Compound; Space group; Case; Theory; Remark; Result
monoclinic HfO2; -; (H(i) + H(i)) complex, total magnetic moment 1 μB for q = +1 and 0 μB for q = 0, metastable configuration at q = +1; HSE06 hybrid DFT; "one charge is never the lowest (negative U); from an extrapolated curve; such values missed their lab check"; structural relaxation energy of the q = +1 state from the atomic positions of the q = 0 state 2.10 eV
β-Si3N4; P63/m; O on N's site, on the N site with 3 Si neighbours at a mean 1.73 Å, net spin 1 μB at charge 0 and 0 μB at charge -1; HISS; "one charge is never the lowest (negative U); such values missed their lab check"; "structural relaxation energy of the q = 0 state from the atomic positions of the q = -1 state 1.33 eV; S (q = 0, from the q = -1 geometry) 25; effective phonon energy ħΩ in charge state 0, along the 0/-1 configuration coordinate 49 meV; structural relaxation energy of the q = -1 state from the atomic positions of the q = 0 state 1.36 eV; S (q = -1, from the q = 0 geometry) 25; effective phonon energy ħΩ in charge state -1, along the 0/-1 configuration coordinate 50 meV"